{"formula": "tetragonal Na2Ba2OTe2", "sg": "I4/mmm", "xc": "r2SCAN+rVV10", "formation energy [eV/atom]": -1.9}
{"formula": "α-PbSnF4", "sg": "P4/nmm", "xc": "optB86b-vdW", "ρ_calc [g cm⁻³]": 6.88, "energy above the convex hull of competing phases [meV atom⁻¹]": 2, "expt.": "density = 6.57 g/cm³ (tetragonal, X-ray density)"}